Formula  Space group  Case  Functional  Remark  Result
CsBa2O6At  #148  -  LAK  -  electron effective mass m* 0.76 mₑ
Cd4ZnSeTe4  #119  -1.5% biaxial strain in the (001) plane  PBEsol  -  V/N 31.3 Å^3/atom
Pb3SiGe4  #38  on the lattice of Sn3SiGe4  PBEsol  -  calculated energy band gap 0.00 eV
TiW3CN3  #187  -  r2SCAN  -  V/N 10.0 Å^3/atom
ZnSn  #12  -  TM  doubtful  Fermi velocity averaged over the Fermi surface 13.13 10⁵ m/s
Zr3TiN4O2  #8  -  r2SCANh  -  V/N 13.1 Å^3/atom
Ba2Ag2S2Se  #12  +1.5% biaxial strain in the (001) plane  LDA  -  V/N 27.2 Å^3/atom
PbSn2ZnSe3S  #8  -  r2SCAN  -  hole effective mass m_h* harmonically averaged over directions 0.418 mₑ; highest Γ-point phonon frequency of the simulation cell 247.0 cm⁻¹; mixing enthalpy with respect to Cm PbSn2ZnS4 and Cm PbSn2ZnSe4 7.237 meV/atom
Y6Ge3Se2S  C2/m  -  PET-OMAD-S (machine-learned potential)  -  VRH shear modulus G 42.97 GPa; polycrystalline Young's modulus (Hill) 107.1 GPa; highest Γ-point phonon frequency of the simulation cell 225.9 cm⁻¹; mixing enthalpy with respect to R-3m Y2GeSe and R-3m Y2GeS 4.072 meV/atom; isotropic Poisson ratio (VRH) 0.246; speed of sound (longitudinal, polycrystalline) 4.801 km s⁻¹
Cd2Zn3Se3Te2  R3m  -1% biaxial strain in the (11-20) plane  r2SCAN  -  V/N 27.1 Å^3/atom
HfPd5  #65  on the lattice of TiPd5  mBEEF  -  density of states N(E) averaged over approximately E_F ± 0.2 eV 0.417 states/eV per atom
TiNb5N6  #189  -  r2SCAN  -  density of states N(E) averaged over approximately E_F ± 0.4 eV 0.290 states/eV per atom
Ge5Si3  #215  -  PBEsol  -  formation energy per atom 0.01 eV/atom
CdZn5S4Se2  #156  -  PBEsol  without LO-TO splitting  highest optical phonon frequency at Γ 332 cm⁻¹
V6AlSn  #200  -  r2SCAN  -  lattice constant a 4.861 Å; density 6.525 g cm⁻³; average nearest-neighbor distance ⟨d_NN⟩ 2.400 Å
BeCdZn2S4  #8  -  r2SCAN  -  static ε_r 8.8